compound  symmetry  case  theory  remark  result
free-standing (001) slab of polar orthorhombic (Pca21) HfO2 with 6 cation layers  -  1 by 2 cell, polar axis c, positive face takes up 1 OH⁻ and negative face an equal number of H⁺ per 52 Å² cell  PBEsol on r2SCAN+rVV10 geometries  not checked against measurements  parent bulk phase energy with the monoclinic (P21/c) bulk set to zero 60.0 meV per cation
free-standing (110) slab of polar orthorhombic (Pca21) Hf0.5Zr0.5O2 with 8 cation layers  -  3 HCl adsorbed for every 37 Å² of each face, alternately stacked Hf and Zr planes, polar direction parallel to c  r2SCAN+rVV10  the same calculation in HSE06 missed its lab check; sensitive to the arrangement of H; the k-mesh can miss a band edge  E_vac − E_VBM(bulk) averaged over both surfaces 8.68 eV
low quartz (SiO2)  -  Sb on the Si site (Sb_{Si})  r2SCAN  -  distance between Sb and its nearest neighbor O in the +1 charge state 1.85 angstrom; magnitude of the Sb displacement from its lattice site for defect charge +1 0.07 angstrom; distance between Sb and its nearest neighbor O in the 0 charge state 1.92 angstrom; magnitude of the Sb displacement from its lattice site for defect charge 0 0.32 angstrom; distance between Sb and its nearest neighbor O in the -1 charge state 2.02 angstrom; magnitude of the Sb displacement from its lattice site for defect charge -1 0.74 angstrom
perovskite SrTiO3 with 1 Y substituting for Ti and 1 H interstitial per 4 formula units  -  lowest-energy configuration found, zero stress, space group P1, pseudocubic axes a ≤ b ≤ c, single-domain response at 0 K and constant strain  PBEsol  the same calculation in r2SCAN+rVV10 missed its lab check; the cell is polar, so this may be a frozen ferroelectric's response; omits the quantum motion that keeps real SrTiO3 non-polar  average static permittivity ⟨εs⟩ 53.8; εs along a 79.8; static dielectric constant along b 57.3; c-axis static dielectric constant 24.2
the reaction CHCHCHCH* → CHCHCHC* + H* on Mo(110)  -  -  RPBE//rev-vdW-DF2  -  Ea from the adsorbed reactant 0.55 eV
CH2C(O)CHC(O)O* → CH2C(O)CHCO* + O* on Cu(111)  -  -  harmonic transition-state theory on RPBE//rev-vdW-DF2  -  log10 of the forward rate coefficient in s⁻¹ at 200 °C 4.2; log10 of the forward rate coefficient in s⁻¹ at 300 °C 5.9; log10 of the forward rate coefficient in s⁻¹ at 400 °C 7.1; base-10 logarithm of the per-site reverse rate constant in s⁻¹ at 300 °C and unit coverages 9.8
wet-etch step in which NH3 in water breaks the Zr-O bond of the ZrO2 cluster model Zr(OH)3-OZr(OH)3  -  microsolvated by 3 extra waters, 1 mol/L etchant, metal binds the entering ligand first  ωB97M-V/SMD//B3LYP-D4  this method missed its lab check; the metal has fewer neighbors than in many solids, so may react far more easily than its film; the metal may hold too few waters; ωB97M-V's barriers on metals are below measured ones; forms with a further bridge, which can be much lower, were left out  electronic part (gas phase) of the Gibbs activation barrier at 25 °C 85.7 kJ/mol; continuum solvation contribution to the Gibbs energy of activation at 25 °C -33.1 kJ/mol; zero-point energy contribution to the Gibbs free energy of activation at 25 °C 5.6 kJ/mol; finite-temperature enthalpy correction to the Gibbs free energy barrier (without ZPVE) at 25 °C -5.6 kJ/mol; entropy correction (-TΔS) to the Gibbs activation energy at 25 °C 13.4 kJ/mol
Zr4CuP  P4/mcc  r2SCAN structure  LAK  -  resistivity–mean free path product for transport along a, constant-λ approximation 21.8 ×10⁻¹⁶ Ω m²; (ρ₀λ)_c, constant mean free path 12.7 ×10⁻¹⁶ Ω m²; resistivity-mean free path product ρλ in the constant-λ approximation (from the orientationally averaged conductivity) 17.6 ×10⁻¹⁶ Ω m²
IrSi  Pnma  slip by [010] on (101), between atomic planes 1.69 Å apart, axes b < a < c  r2SCAN  not checked against measurements  γ_usf, relaxed parallel as well as perpendicular to the slip plane 1055 mJ/m²; fractional slip displacement at the energy maximum, with lateral as well as normal relaxation 0.5
amorphous Al2O3 with 7.2 OH per nm², carrying the product of O-H* + WCl5 → O-WCl4* + HCl  -  H2 adsorbed, 1.11 nm² cell  r2SCAN+rVV10  not checked against measurements; one patch of a glass that a learned potential made; the precursor's own reaction is doubtful; the slab has a lower form  E_ads of the molecule (negative = bound) -0.02 eV
Al substituting for Zr paired with an O vacancy at the 180° domain wall on (010) in polar orthorhombic (Pca2₁) ZrO2  -  tetragonal distortion in phase across the boundary, polar layers not offset, net charge +1, pair at nonpolar parent coordinates (0, 0, 0) and (-0.25, -0.25, 0.25), O site of coordination number 3, 54 Å² of boundary per pair  r2SCAN on r2SCAN+rVV10 geometries  not checked against measurements; uncorrected for its images' field, which can attract the wall  defect energy offset between the two domains, magnitude 0.150 eV
AlZrNi2  Fm-3m  r2SCAN-optimized geometry  r2SCAN + spin-orbit coupling + Boltzmann transport with a constant mean free path  not checked against measurements; the lattice has imaginary phonons at 295 K in one or more functionals  three-axis-averaged transverse orbital Δρ/ρ(0) at Bℓ = 100 T nm (ℓ the mean free path) 1.2 %; three-axis-averaged transverse orbital Δρ/ρ(0) at Bℓ = 1000 T nm (ℓ the mean free path) 40 %; longitudinal orbital MR (three-axis average, field × mean free path = 100 T nm) 0.69 %; longitudinal orbital MR (three-axis average, field × mean free path = 1000 T nm) 12 %
missing O atom near the interface of a HfO2 film on Ge(001)  -  5.8 Å into the amorphous HfO2 from interface 2, the lower (001) face of Ge against HfO2, at a site bonded to 4 Hf, Fermi level at the VBM of Ge, against O2 molecules  r2SCAN  one site in one model; includes a wider rearrangement of the stack; not converged with the cell's size; an unsure charge correction; a lower structure may be missing; not checked against measurements  E_f (q = +2) 1.19 eV
substitutional chlorine impurity (Cl_O) in amorphous In-Ga-Zn-O of composition In:Ga:Zn = 1:3:2  -  O site, original bond lengths Ga–O 1.85 Å, In–O 2.06 and 2.12 Å, Zn–O 2.47 Å  HISS  a learned potential made the glass; not checked against measurements; one site in one model  incorporation energy of ½Cl2 into the O vacancy (initial charge 0, final charge +1, Fermi energy at the CBM, negative if exothermic) -0.57 eV; incorporation energy of ½Cl2 into the O vacancy (initial charge +2, final charge +1, Fermi energy at the CBM, negative if exothermic) -2.59 eV
gas-phase dissociation ZnCl(OiPr) → ZnCl + OiPr  -  -  ωB97M-V//ωB97X-D3(BJ)  not checked against measurements  bond strength (BDE, 0 K) 3.58 eV
gaseous WF3(OH)⁻  -  doublet, anion of: trifluoro(hydroxo)tungsten  ωB97X-D3(BJ)  -  highest Hirshfeld spin population among the fluorine atoms 0.07; integrated spin density on the OH ligand (Hirshfeld partitioning) -0.01
aqueous conversion of [SiO2F2]²⁻ (tetrahedral, singlet) to [SiF2(OH)4]²⁻ (octahedral, singlet)  -  equation balanced using liquid H2O  ωB97M-V/SMD//B3LYP-D4 with no outer waters  not checked against measurements  change in standard Gibbs free energy at 25 °C 6.1 kJ/mol
Ir thermal ALD process IrH(PF3)4/O2/CH3OH on Ir(111)  -  doses: 10 Pa for 2 s then 100 Pa for 10 s then 100 Pa for 10 s, with 5 s purges  a mean-field microkinetic model on optB88-vdW//rev-vdW-DF2 (worse than guessing on published processes)  this model missed its lab check; no growth of Ir; that may be false, as this functional puts deposition too far uphill  net growth per cycle (GPC) of Ir at 100 °C 0.00 atoms/nm²; net growth per cycle (GPC) of Ir at 200 °C 0.00 atoms/nm²; net growth per cycle (GPC) of Ir at 300 °C 0.00 atoms/nm²
Si(001) with an overlayer of Si4O5N2  -  N atom (bonded to 4 Si at 1.78 to 1.89 Å; 1.9 Å from the defect's centre; 0.5 Å into the amorphous Si4O5N2 from the interface) at a Si dangling bond (backed by two N and one O) (charge +1; 1.4 Å into the amorphous Si4O5N2 from the interface) in a stack  HSE06  one small model of the interface  nitrogen partial atomic charge (IAO scheme, ground state) -1.07 e
amorphous In-Zn oxide (In:Zn = 1:1)  -  O atom (bonded to 4 In; 2.47 Å from the defect) at an O vacancy holding two H (charge 0; as two H on metals; the missing O was bonded to 3 In and 1 Zn; nearest metals Zn at 1.9 Å, In at 2.1 Å, In at 2.2 Å, In at 2.7 Å and Zn at 3.2 Å)  r2SCAN  not checked against measurements; a learned potential made the glass; with the core hole its sign may differ  initial-state chemical shift of the O 1s binding energy from its mean in the defect-free film 0.19 eV; ΔEB(O 1s, initial state) with respect to the same site in the defect-free cell -0.15 eV
amorphous In-Ga-Zn-O (In:Ga:Zn = 3:1:1)  -  O atom (bonded to 2 In and 2 Ga at 1.86 to 2.31 Å), quenched structure 4, no defects  r2SCAN  such values missed their lab check; a learned potential made the glass  electric quadrupole coupling constant C_Q of the O-17 nucleus -2.40 MHz; EFG asymmetry parameter η 0.87
interstitial-type H defect near the boundary of non-crystalline HfO2 on non-crystalline SiO2  -  d = 5.5 Å from interface 2 into a-HfO2, bonding: 1 O (q = +2), 3 Hf (q = -1)  r2SCAN  one site in one model; the H stays a proton, with its electrons on the stack's own atoms; the same calculation in HSE06 missed its lab check  effective U for charge state 0 -3.88 eV
outward O diffusion at Al3Sc(111) (Al/Sc termination)  -  weakest-bound of 4 O adatoms per supercell (4.6 atoms/nm²), from its preferred site 2.15 to 4.3 Å below the surface to its preferred subsurface site in the top 2.15 Å, others still adsorbed  r2SCAN+rVV10 + harmonic transition-state theory on rescaled rev-vdW-DF2 geometries and vibrations  not checked against measurements; a lower route may have been missed  log₁₀ rate constant (s⁻¹) at 200 °C 9.4; log₁₀ rate constant (s⁻¹) at 300 °C 10.0; log₁₀ rate constant (s⁻¹) at 400 °C 10.5
Si  -  pair made of the Si self-interstitial and Sn at a substitutional site (Si_{i}–Sn_{Si}), charge +1, spin 1/2, about Cs symmetry, nucleus: Si with 4 Si at 2.38 to 2.39 Å, 2.77 Å from the atom with the most spin  PBEsol on HSE06 geometries  this charge is never the stable one; the isotropic part lacks core polarization  A_iso(²⁹Si) -102 MHz; silicon-29 dipolar hyperfine coupling constant (A∥ − A_iso)/2 0.06 MHz